cubic indium(III) arsenide (space group No. 216), Br replacing As, charge +2 by DFT-r2SCAN → bromine–indium distance for the 4 closest indium neighbors 3.00 Å